First-principles data

Al(CH₃)₃* + RuCl₂(CO)₃* → Al(CH₃)₃Cl* + RuCl(CO)₃* step on the (100) surface of RuAl with Al termination by optB88-vdW//rev-vdW-DF2 (remark: this method puts whole depositions too far uphill; an adsorbate has partly split) → ΔE$_{rxn}$ (species adsorbed separately) -0.56 eV